DFT results

transition-state theory on r²SCAN+rVV10 run on amorphous MoO3 with an OH density of 4.1 nm⁻², as a model of native Mo oxide, reaction Mo(C6H6)2 → C12H11Mo* + H* (by C-H scission, and then H2O leaves to the gas, taking the surface's OH with it), A = 1.46 nm², P = 10 Pa (remark: not checked against measurements; a structure isn't fully relaxed; one patch of a glass that a learned potential made; other bonds change too; the path was followed in a higher electronic state) finished: kB T² d ln k_des/dT for the gaseous product at 250 °C = 0.89 eV, log10 of the pre-exponential of the product desorption step in s⁻¹ at 250 °C = 17.0, log10 of the first-order rate constant for desorption of the gaseous product in s⁻¹ at 250 °C = 8.5